Simulation summary

Task: estimate the DFT-r2SCAN result for a free-standing 0.82 nm thick (11-20) film of Cu-Al compound Cu2Al3 (space group P-3m1, #164) (4-atomic-layer film with current flowing along [1-100] at 300 K) (remark: not checked against measurements).
Answer: ballistic conductance per unit width at E − E_F = -0.2 eV 6.40 G₀/nm, ballistic conductance per unit width at E − E_F = -0.1 eV 5.91 G₀/nm, ballistic conductance per unit width at E − E_F = +0.1 eV 6.52 G₀/nm and ballistic conductance per unit width at E − E_F = +0.2 eV 6.71 G₀/nm

Task: estimate the DFT-r2SCAN result for a free-standing 0.73 nm thick (100) film of OsSi (space group Pm-3m) (5 atomic layers, both faces Si-terminated, 300 K, current along [011]) (remark: not checked against measurements; a lower magnetic state may have been missed; magnetic here, unlike the bulk, perhaps spuriously; functionals differ widely on its moments; another spin state competes).
Answer: ballistic conductance per unit width at E − E_F = -0.2 eV 5.10 G₀/nm, ballistic conductance per unit width at E − E_F = -0.1 eV 4.66 G₀/nm, ballistic conductance per unit width at E − E_F = +0.1 eV 5.21 G₀/nm and ballistic conductance per unit width at E − E_F = +0.2 eV 6.25 G₀/nm